First-principles data

Crystal  Space group  Case  Method  Average Fermi velocity [×10⁵ m/s]
PdAsS  P2_13, no. 198  r²SCAN geometry  LAK  3.64
Zr3Cu2Zn  Fd-3m, no. 227  r²SCAN geometry  DFT-r2SCAN  2.05
NiGe2  Cmce  r2SCAN structure, axes c < b < a  DFT-HSE06  8.55
TiGeSb  P4/nmm  r2SCAN structure  DFT-HSE06  6.72
beta-Pd2As  -  r²SCAN geometry  DFT-PBEsol  4.53
Ti2GaN MAX phase  -  r²SCAN geometry  r2SCAN+SOC  4.41
LuZn3  Pnma, no. 62  structure optimized with r2SCAN, axes chosen so that c > a > b  r2SCAN+SOC  5.73
CrB-type tantalum monoboride  -  r2SCAN-relaxed structure, c < a < b  LAK  7.95